methyl-functionalized amorphous SiO2 (model of SiOCH) with 2.8 Si-CH3/nm² and 1.4 OH/nm², reaction Ru(tmm)(CO)3 → Ru(tmm)(CO)2* + CO (Ru(tmm)(CO)3 = tricarbonyl(trimethylenemethane)ruthenium) at a full inhibitor layer of butanoic acid (bound by nPrCOOH + OH* → C4H7O2* + H2O; 0.7 per nm²), supercell area of 1.45 nm²
functional: r2SCAN+rVV10
remark: an unconfirmed saddle; one patch of a glass that a learned potential made; the slab may have a lower form
reacting Ru-O distance at the transition state: 2.71 Å
reacting Ru-C distance at the transition state: 2.79 Å